Calculated properties

rhombohedral ordered Hf0.5Zr0.5C in R-3m, No. 166, neutral vacant Hf site, 28-atom cell, from the pure elements by PET-OMAD-S (machine-learned potential) => energy of formation 9.5 eV
Pb3MgSe2Te2 in R-3m, neutral Pb-on-Se antisite, 32-atom cell, from the pure elements by PBEsol => energy of formation 2.8 eV
rhombohedral In2NP in R3m, No. 160, neutral P on the In site (next to 1 N), 28-atom cell, from the pure elements by LDA (remark: doubtful: it includes the strain energy of another functional's geometry) => energy of formation -0.2 eV
cubic CsAlO2 in Fd-3m, No. 227, neutral vacant Al site, 32-atom cell, from the pure elements by PBEsol (remark: doubtful: it includes the strain energy of another functional's geometry) => energy of formation 12.6 eV
rhombohedral ordered Sn0.125Ge0.25Si0.625 in R3m, No. 160, neutral native Si interstitial, 32-atom cell, from the pure elements by PBE (remark: doubtful) => energy of formation 2.9 eV
triclinic In2Al4NP5 in P1, No. 1, neutral P on the Al site (site 3 of 4), 24-atom cell, from the pure elements by PET-OMat-S (machine-learned potential) => energy of formation 2.3 eV
tetragonal ordered Hf0.75Ti0.25O2 in I-42m, No. 121, neutral H interstitial defect, 24-atom cell, from the pure elements by MACE-MPA-0+D3(BJ) (machine-learned potential) => energy of formation 0.3 eV
ZrVSe4 in Pc, neutral Se vacancy (site 1 of 4), 24-atom cell, from the pure elements by PBEsol => energy of formation 1.7 eV
trigonal Na2H in P-3m1, No. 164, neutral vacant Na site, 27-atom cell, H-rich by PBEsol+D3(BJ) (remark: doubtful: it includes the strain energy of another functional's geometry) => energy of formation 0.3 eV
tetragonal YSc2InN4 in I-4m2, No. 119, neutral vacant In site, 32-atom cell, from the pure elements by PET-OMat-S (machine-learned potential) => energy of formation 3.9 eV
HfZrS4 in P-3m1, neutral S vacancy (next to 3 Hf), under +1.5% of biaxial strain in the (0001) plane, 24-atom cell, from the pure elements by SevenNet-l3i5+D3(BJ) (machine-learned potential) => energy of formation 3.8 eV
rhombohedral Ga3NO3 in R-3m, No. 166, neutral vacant Ga site (next to 6 O), 28-atom cell, from the pure elements by RPBE (remark: doubtful: it includes the strain energy of another functional's geometry) => energy of formation 7.1 eV
tetragonal ordered Ge2.5Si0.5N4 in I-4, No. 82, neutral vacant N site (next to 2 Ge and 1 Si), 28-atom cell, from the pure elements by PBEsol => energy of formation 3.5 eV
HfNi5 in F-43m, neutral Ni vacancy (16-fold site), 24-atom cell, Ni-rich by PBEsol => energy of formation 1.7 eV
orthorhombic W2MoGe2Si4 in Fmm2, No. 42, neutral vacant Si site (next to 2 Ge, 3 Mo, 3 Si and 2 W), 27-atom cell, from the pure elements by r2SCAN => energy of formation 2.4 eV
Hg2SeTe in R3m, neutral Se vacancy, 28-atom cell, from the pure elements by PBEsol+D3(BJ) (remark: doubtful: it includes the strain energy of another functional's geometry) => energy of formation 1.7 eV
chalcopyrite MgSiAs2 in I-42d, neutral As vacancy, 32-atom cell, from the pure elements by PBEsol (remark: doubtful) => energy of formation 2.6 eV
trigonal ordered W0.5Mo0.5Al5 in P312, No. 149, neutral vacant Al site (site 2 of 5), 36-atom cell, from the pure elements by PBEsol => energy of formation 2.1 eV
tetragonal Ba5Si3 in P4/ncc, No. 130, neutral N interstitial defect, 32-atom cell, Si-rich by PET-OMat-S (machine-learned potential) => energy of formation -1.0 eV
ScGaAl2O6 in Cm, neutral Al vacancy (site 1 of 2), 30-atom cell, from the pure elements by revPBE (remark: doubtful: it includes the strain energy of another functional's geometry) => energy of formation 11.9 eV
tetragonal BaTe2 in I4/mcm, No. 140, neutral vacant Ba site, 24-atom cell, Ba-rich by rSCAN (remark: doubtful: it includes the strain energy of another functional's geometry) => energy of formation 5.0 eV
Ru2Pt in Immm, neutral Ru vacancy, 27-atom cell, Pt-rich by PET-OMat-S (machine-learned potential) => energy of formation 2.3 eV
rhombohedral ordered Na0.5Li0.5NbO3 in R3, No. 146, neutral Na on the Li site, 40-atom cell, from the pure elements by PW91 (remark: doubtful: it includes the strain energy of another functional's geometry) => energy of formation 0.3 eV
tetragonal ZrO2 in P42/nmc, No. 137, neutral native O interstitial, 24-atom cell, O-rich by PBE (remark: doubtful: it includes the strain energy of another functional's geometry) => energy of formation 2.0 eV
monoclinic ZrWAl6 in C2/m, No. 12, neutral H interstitial defect, under +1% of biaxial strain in the (001) plane ({101} on the underlying tetragonal axes), 24-atom cell, from the pure elements by revTPSS (remark: doubtful: it includes the strain energy of another functional's geometry) => energy of formation 0.5 eV
monoclinic Ga5AlP2As4 in Pm, No. 6, neutral P on the As site (site 3 of 4), 24-atom cell, from the pure elements by r2SCAN+D3(BJ) (remark: doubtful: it includes the strain energy of another functional's geometry) => energy of formation -0.1 eV
monoclinic ordered In0.5Al0.5N in Cm, No. 8, neutral vacant In site (site 3 of 3), 36-atom cell, from the pure elements by r2SCAN (remark: doubtful: it includes the strain energy of another functional's geometry) => energy of formation 5.9 eV
cubic CoSbS in P213, No. 198, neutral vacant S site, 24-atom cell, from the pure elements by r2SCAN => energy of formation 3.3 eV
Mg3ZnO4 in P-42m, neutral Zn vacancy, under -1% of biaxial strain in the (001) plane, 32-atom cell, from the pure elements by PET-OMat-S+D3(BJ) (machine-learned potential) => energy of formation 6.3 eV
α-WO3 in P4/nmm, No. 129, neutral native O interstitial, 32-atom cell, O-rich by PBEsol => energy of formation 3.4 eV
Pt3Ag in Cmmm, neutral Ag vacancy, under +0.5% of biaxial strain in the (110) plane, 32-atom cell, Pt-rich by PBEsol => energy of formation 1.2 eV
monoclinic Ge7S2SeTe4 in Cm, No. 8, neutral vacant Te site (site 4 of 4), 42-atom cell, from the pure elements by PBE => energy of formation 2.2 eV